CdNa₂O₂ in P2₁/c
functional: DFT-r2SCAN
ΔE(VB1–VB2): 0.00 eV

Ca₅SrBr₁₂ in C2/m
functional: r2SCAN+rVV10
minimum Ca–Br interatomic distance: 2.89 Å
minimum Sr–Br interatomic distance: 3.03 Å

Pd₄MgLa₂Si₃ in P4̄m2
functional: DFT-r2SCAN
average La Bader charge: 1.57 e
average Mg Bader charge: 1.52 e
average Pd Bader charge: -1.14 e
average Si Bader charge: -0.04 e

Rb2PuI4Cl2 in P-1
functional: r2SCAN+rVV10
magnetization M: 0.00 μB per atom